{"formula": "gaseous YCl2(NEtMe)", "case": "name: dichloro(ethylmethylamido)yttrium", "xc": "G0W0@ωB97X-D3(BJ)//ωB97X-D3(BJ)", "remark": "not checked against measurements", "electron binding energy of occupied level 1, numbered downward from the highest with degenerate levels taken together [eV]": 8.7, "electron binding energy of occupied level 2, numbered downward from the highest with degenerate levels taken together [eV]": 10.9, "electron binding energy of occupied level 3, numbered downward from the highest with degenerate levels taken together [eV]": 11.2, "electron binding energy of occupied level 4, numbered downward from the highest with degenerate levels taken together [eV]": 11.4, "electron binding energy of occupied level 5, numbered downward from the highest with degenerate levels taken together [eV]": 11.7, "electron binding energy of occupied level 6, numbered downward from the highest with degenerate levels taken together [eV]": 12.2}
{"formula": "gaseous Mn(OH)", "case": "name: hydroxomanganese", "xc": "G0W0@ωB97X-D3(BJ)//ωB97X-D3(BJ)", "remark": "not checked against measurements", "electron binding energy of occupied level 1, numbered downward from the highest with degenerate levels taken together [eV]": 7.5, "electron binding energy of occupied level 2, numbered downward from the highest with degenerate levels taken together [eV]": 10.4, "electron binding energy of occupied level 3, numbered downward from the highest with degenerate levels taken together [eV]": 10.8, "electron binding energy of occupied level 4, numbered downward from the highest with degenerate levels taken together [eV]": 12.0, "electron binding energy of occupied level 5, numbered downward from the highest with degenerate levels taken together [eV]": 13.3, "electron binding energy of occupied level 6, numbered downward from the highest with degenerate levels taken together [eV]": 13.4}
{"formula": "gaseous BF2(NH3)", "case": "name: amminedifluoroboron", "xc": "G0W0@ωB97X-D3(BJ)//ωB97X-D3(BJ)", "remark": "not checked against measurements", "electron binding energy of occupied level 1, numbered downward from the highest with degenerate levels taken together [eV]": 7.0, "electron binding energy of occupied level 2, numbered downward from the highest with degenerate levels taken together [eV]": 14.0, "electron binding energy of occupied level 3, numbered downward from the highest with degenerate levels taken together [eV]": 14.0, "electron binding energy of occupied level 4, numbered downward from the highest with degenerate levels taken together [eV]": 14.4, "electron binding energy of occupied level 5, numbered downward from the highest with degenerate levels taken together [eV]": 15.2, "electron binding energy of occupied level 6, numbered downward from the highest with degenerate levels taken together [eV]": 15.8}
{"formula": "gaseous AsI3", "case": "name: arsenic triiodide", "xc": "G0W0@ωB97X-D3(BJ)//ωB97X-D3(BJ)", "electron binding energy of occupied level 1, numbered downward from the highest with degenerate levels taken together [eV]": 9.4, "electron binding energy of occupied level 2, numbered downward from the highest with degenerate levels taken together [eV]": 9.6, "electron binding energy of occupied level 3, numbered downward from the highest with degenerate levels taken together [eV]": 10.5, "electron binding energy of occupied level 4, numbered downward from the highest with degenerate levels taken together [eV]": 11.9, "electron binding energy of occupied level 5, numbered downward from the highest with degenerate levels taken together [eV]": 12.6, "electron binding energy of occupied level 6, numbered downward from the highest with degenerate levels taken together [eV]": 18.2}
{"formula": "gaseous GeCl3(dmae)", "case": "name: trichloro(2-dimethylaminoethoxy)germane", "xc": "G0W0@ωB97X-D3(BJ)//ωB97X-D3(BJ)", "electron binding energy of occupied level 1, numbered downward from the highest with degenerate levels taken together [eV]": 10.7, "electron binding energy of occupied level 2, numbered downward from the highest with degenerate levels taken together [eV]": 10.7, "electron binding energy of occupied level 3, numbered downward from the highest with degenerate levels taken together [eV]": 11.0, "electron binding energy of occupied level 4, numbered downward from the highest with degenerate levels taken together [eV]": 11.6, "electron binding energy of occupied level 5, numbered downward from the highest with degenerate levels taken together [eV]": 11.6, "electron binding energy of occupied level 6, numbered downward from the highest with degenerate levels taken together [eV]": 11.9}
{"formula": "gaseous SnCl2(SMe2)", "case": "name: dichloro(dimethyl sulfide)tin", "xc": "G0W0@ωB97X-D3(BJ)//ωB97X-D3(BJ)", "electron binding energy of occupied level 1, numbered downward from the highest with degenerate levels taken together [eV]": 9.0}
{"formula": "gaseous SiMeI", "case": "name: iodo(methyl)silicon", "xc": "G0W0@ωB97X-D3(BJ)//ωB97X-D3(BJ)", "electron binding energy of occupied level 1, numbered downward from the highest with degenerate levels taken together [eV]": 8.8, "electron binding energy of occupied level 2, numbered downward from the highest with degenerate levels taken together [eV]": 10.0, "electron binding energy of occupied level 3, numbered downward from the highest with degenerate levels taken together [eV]": 11.5, "electron binding energy of occupied level 4, numbered downward from the highest with degenerate levels taken together [eV]": 14.7, "electron binding energy of occupied level 5, numbered downward from the highest with degenerate levels taken together [eV]": 15.6}
{"formula": "gaseous TiF3(OH)", "case": "name: trifluoro(hydroxo)titanium", "xc": "G0W0@ωB97X-D3(BJ)//ωB97X-D3(BJ)", "remark": "not checked against measurements", "electron binding energy of occupied level 1, numbered downward from the highest with degenerate levels taken together [eV]": 13.4, "electron binding energy of occupied level 2, numbered downward from the highest with degenerate levels taken together [eV]": 15.0, "electron binding energy of occupied level 3, numbered downward from the highest with degenerate levels taken together [eV]": 15.3, "electron binding energy of occupied level 4, numbered downward from the highest with degenerate levels taken together [eV]": 15.7, "electron binding energy of occupied level 5, numbered downward from the highest with degenerate levels taken together [eV]": 16.1, "electron binding energy of occupied level 6, numbered downward from the highest with degenerate levels taken together [eV]": 16.5}